First-principles data

cluster of 2 Al atoms on W(110) (most favorable lying-down configuration) was studied in r2SCAN+rVV10, where its shortest Al-Al distance within the cluster equals 2.67 Å, its shortest distance to a surface W atom equals 2.56 Å, its net Bader charge on the cluster equals 1.48 e, its net Hirshfeld spin moment on the cluster equals 0.0 μB and its adhesion energy against the free cluster frozen in this shape (positive if bound) equals 7.30 eV. Within r2SCAN+rVV10, a 6-atom Al cluster on monolayer MoS2 (lowest heaped or upright form) is found to have a shortest Al-Al distance within the cluster of 2.55 Å, a shortest distance to a surface S atom of 2.58 Å, a net Bader charge on the cluster of 1.81 e, a net Hirshfeld spin moment on the cluster of 0.0 μB and an adhesion energy against the free cluster frozen in this shape (positive if bound) of 2.01 eV. cluster of 4 Al atoms on Cu(100) (most stable three-dimensional or standing geometry) was studied in r2SCAN+rVV10, where its shortest Al-Al distance within the cluster equals 2.58 Å, its shortest distance to a surface Cu atom equals 2.38 Å, its net Hirshfeld spin moment on the cluster equals 0.0 μB and its adhesion energy against the free cluster frozen in this shape (positive if bound) equals 8.42 eV.